formula, symmetry, theory, atomic volume [Å³/atom]
In3Ga3As2Bi4, "Pmm2, orthorhombic", r2SCAN meta-GGA, 31.8
Mg2CdSc6Zn3, "Cmmm, orthorhombic", DFT (PBEsol), 20.0